First-principles data

When hexafluoroacetylacetone (enol) adsorbed on bare Ru(0001) (coverage 0.99 per nm², intact) is calculated with r²SCAN+rVV10, the shortest O_ads–Ru_surf bond distance is 2.05 Å, the shortest C_ads–Ru_surf bond distance is 2.11 Å, the largest C-O bond length change upon adsorption is 0.155 Å, the largest adsorption-induced change in C-C bond length is 0.078 Å and the largest C-F bond length change upon adsorption is 0.034 Å.